First-principles data

optB88-vdW//rev-vdW-DF2 gives the reaction CH3NCH* → CH2NCH* + H* on Ru/Si-terminated CsCl-type RuSi(110) (remark: not checked against measurements) a reaction energy (each species adsorbed separately) of 0.73 eV. r²SCAN+rVV10 with HSE06 band edges gives an oxygen dopant on a tellurium site (O_Te) in zinc telluride (ZnTe) (using elemental reference phases for the atomic chemical potentials) (remark: not checked against measurements) a formation energy with Fermi level in mid gap of -0.43 eV and a most stable charge with Fermi level in mid gap of 0.00 e. ωB97M-V//r²SCAN+rVV10 predicts that the ligand transfer O* + Hhfac → O-H* + hfac*, which hands hfac to a top In atom (originally bonded to 5 O) on bare bixbyite-type In2O3(111) (cell area 1.78 nm²) (remark: not checked against measurements) has an adsorption energy before reaction (negative if bound) of -1.15 eV, a reaction energy (from the separated reactants to the product) of -2.32 eV and a reaction energy (from the separated reactants to the product, in the surface's lowest form found) of -2.54 eV. scalar-relativistic Hartree-Fock gives an isolated pair of neutral Lu and Bi atoms (lowest electronic state found, relative to the separate atoms) (remark: not checked against measurements) an interaction energy (1 Å apart) of 345.0 eV and an interaction energy (1.1 Å apart) of 224.9 eV. LDA on r²SCAN+rVV10 geometries gives the (10-10) 180° domain wall in wurtzite Al0.954Sc0.046N (IDB* zigzag inversion boundary, a single random decoration of 216 lattice sites) (remark: not checked against measurements) a wall energy of 239 mJ/m² and a mean barrier for the wall to move one step, held flat of 506 mJ/m². r²SCAN gives a free-standing 0.85 nm thick (001) film of TiSi2 (Fddd) (with a the shortest axis and c the longest, 4 atomic layers, 300 K, current along [100]) (remark: not checked against measurements) a ballistic conductance per width of 6.59 G₀/nm, a ballistic conductance per cross-sectional area of 0.599 ×10¹⁵ S/m², a ratio to the bulk's ballistic conductance per area of 0.895 and a ratio to the bulk's conductivity (at the same constant relaxation time) of 0.548. rev-vdW-DF2 predicts that Rh(111) with adsorbed CH3C(C)(CH3)NH2 has a net Bader charge on the adsorbate of -0.08 e, a work function change on adsorption (one adsorbate per 1.01 nm²) of -1.27 eV and a highest harmonic wavenumber of the adsorbate of 3439 cm-1. rev-vdW-DF2 gives cleavage of iodine from surface-bound SiI4, with SiI3 and I both staying adsorbed, on TaSi2(10-12) terminated by silicon (remark: this method missed its lab check; it probably has a faster way to split) an activation barrier from the adsorbed reactant of 0.01 eV and an energy of the transition state relative to the gas-phase reactant of -0.80 eV. r²SCAN on r²SCAN+rVV10 geometries gives a C atom (in C4H10AlO; bonded to H, O and 2 C) of the adsorbed product of the step N-H* + AlMe2(OiPr) → N-AlMe(OiPr)* + CH4 on Si3N4(0001) (β phase, NH2: 6.0 nm⁻², NH: 6.0 nm⁻²) (surface coverage 0.67 nm⁻²) (remark: the product may have lower forms) a Bader charge of C (ground state) of 0.52 e, a Bader charge of C (with the core hole, counting its charge) of -0.56 e and an adsorbate's gain of Bader electrons with the core hole (which overstates the charge transfer) of 0.12. ωB97X-D3(BJ) (ωB97X-V for some structures) gives the reactant complex for gas-phase oxidative addition of SiH2Cl2 to Ni(PF3)3 to give NiH(SiHCl2)(PF3)3 (singlet state) an entropy at 298 K and 1 bar relative to the separated reactants of -167.8 J/(mol K). r²SCAN predicts that an O atom (neighbours Zn at 1.99 Å (which has 5 O), Zn at 2.03 Å (5 O), Zn at 2.06 Å (4 O), In at 2.19 Å (4 O); 3.07 Å from the defect) at an O vacancy holding one H (charge 0; as H on metal; the missing O was bonded to 1 In, 1 Ga and 1 Zn; nearest metals Ga at 2.0 Å, In at 2.0 Å, Zn at 2.1 Å, Zn at 2.8 Å and Ga at 3.0 Å) in amorphous InGaZnO4 cooled from the melt at 3 K/ps (remark: not checked against measurements; a learned potential made the glass; it may ionize in a larger cell; this form is never the stable one in HSE06) has an isotropic ¹⁷O hyperfine coupling of -68.3 MHz, a principal ¹⁷O hyperfine value (smallest in size) of -58.3 MHz, a principal ¹⁷O hyperfine value (middle in size) of -59.2 MHz and a principal ¹⁷O hyperfine value (largest in size) of -87.5 MHz. rev-vdW-DF2//r²SCAN+rVV10 predicts that the reaction O-H* + Zr(NMe2)4 → O-Zr(NMe2)3* + HNMe2 (Zr(NMe2)4 = tetrakis(dimethylamido)zirconium) at a full inhibitor layer of bis(dimethylamino)dimethylsilane (bound by SiMe2(NMe2)2 + H* → SiC4H12N* + C2H7N; 2.3 per nm²), less one molecule per cell, on hydroxylated ZrO2(-111) in the monoclinic phase, with 4.5 bridging OH/nm² (supercell area of 1.33 nm²) (remark: not checked against measurements) has a transition-state energy (relative to the separated reactants) of -1.09 eV, an activation barrier (from the adsorbed state) of 0.48 eV, a shift of the transition-state energy by the inhibitor (inhibited less uninhibited surface, each at its best site) of 0.92 eV, a reaction energy (from the separated reactants to the adsorbed products) of -1.66 eV and a reaction energy (from the separated reactants to the separated products) of -2.09 eV. harmonic transition-state theory on rev-vdW-DF2 gives the MoSi2(10-11) surface reaction CH2C* → CHC* + H* (hexagonal crystal structure, Si-terminated slab) (remark: this method missed its lab check on barriers) a log10 of the forward rate constant in s⁻¹ (200 °C) of -0.5, a log10 of the forward rate constant in s⁻¹ (300 °C) of 1.9, a log10 of the forward rate constant in s⁻¹ (400 °C) of 3.5 and a log10 of the backward rate constant in s⁻¹ (300 °C, per site at unit coverages) of 0.7. HSE06 + one-dimensional multiphonon theory gives a rhenium dopant on a hafnium site (Re_Hf) in m-hafnia (M_tot = 3 μ_B at q = 0, M_tot = 2 μ_B at q = -1) (remark: such values missed their lab check badly, and real capture can be far faster) a direct multiphonon capture cross-section at 300 K (electron capture at charge 0) of 3.3e-15 cm², a direct multiphonon capture cross-section at 150 K (electron capture at charge 0) of 4.4e-15 cm², a direct multiphonon capture cross-section at 450 K (electron capture at charge 0) of 2.8e-15 cm², a direct multiphonon capture coefficient at 300 K (electron capture at charge 0) of 3.1e-08 cm³/s and an activation energy of the capture cross-section near 300 K (electron capture at charge 0) of -0.01 eV. rev-vdW-DF2 gives AlMe3 adsorbed on bare Ti(0001) (coverage 0.84 per nm², reacted: split into AlC3H7 (on Ti) and 2 × H (on Ti), 2 C-H bonds opened) (remark: the same calculation in r2SCAN+rVV10 missed its lab check; the program warned about an electronic state; counts from the monomer, though the vapour can be largely dimers; other products may be lower) a reactive adsorption energy from the gas (negative if exothermic) of -4.40 eV. HISS + transition-state theory with a kT/h prefactor predicts that a dangling bond of O3≡Si• type near the SiO2/Si0.75Ge0.25(001) interface (Si0.75Ge0.25 strained to Si) (3.6 Å into the amorphous SiO2 from interface 2, total charge 0, reaction: Si• + HCl → Si-Cl + H) (remark: one path at one site in one model; the released atom ends up bonded, not free; an end point may not be fully relaxed; not checked against measurements) has a log10 of the zero-point-corrected forward rate per second (at 125 °C) of 6.6, a log10 of the zero-point-corrected forward rate per second (at 400 °C) of 9.4, a log10 of the zero-point-corrected reverse rate per second (at 125 °C) of -9.6 and a log10 of the zero-point-corrected reverse rate per second (at 400 °C) of -0.2.